Simulation summary

r²SCAN gives Na$_{3}$Zn$_{2}$PtO$_{6}$ (C2/m) a site moments (Pt) of 0.27 μB. r²SCAN predicts that V$_{2}$MoMn (Fm$\bar{3}$m) has a site moments (V) of -1.23 μB, a site moments (Mo) of 0.60 μB and a site moments (Mn) of 2.62 μB.